Calculated properties

Compound  System  Theory  Remark  Activation energy of diffusion [eV]
an extra B atom in amorphous TiN  in one cell, at the highest saddle of the easiest endless path, with nearby atoms N 1.43, Ti 2.33, Ti 2.36, Ti 2.38, Ti 2.38, Ti 2.76, Ti 2.84 Å away, without zero-point energy  PBEsol on rescaled r2SCAN geometries  not checked against measurements; the glass itself settled at a site, which makes this unsure; a most stable site has a host atom moved to another place, and a lower one may have been missed; an unconverged hop may be higher; for H in metallic glasses such barriers are mostly above the measured ones; a learned potential made the glass  1.91
an extra S atom in amorphous Ti42Si8N50  in one cell, at the highest saddle of the easiest endless path, with nearby atoms Ti 2.36, Ti 2.54, N 2.55, Ti 2.56, N 2.64, Ti 2.67, Ti 2.74, Ti 2.98 Å away, without zero-point energy  PBEsol on rescaled r2SCAN geometries  not checked against measurements; the glass itself settled at a site, which makes this unsure; a most stable site has a host atom moved to another place, and a lower one may have been missed; for H in metallic glasses such barriers are mostly above the measured ones; a learned potential made the glass  4.94
additional N atom in a-Ta₅₀C₂₅N₂₅  in one cell, at the highest saddle of the easiest endless path, with nearby atoms C 1.48, Ta 2.06, Ta 2.06, Ta 2.09 Å away, without zero-point energy  RPBE on rescaled r2SCAN geometries  not checked against measurements; a cell of the glass isn't fully settled; the settled glass's own saddles weren't calculated, which makes the barrier unsure; a most stable site has a host atom moved to another place, and a lower one may have been missed; exchange with the host's own atoms wasn't searched, and may be easier; for H in metallic glasses such barriers are mostly above the measured ones; a learned potential made the glass  3.25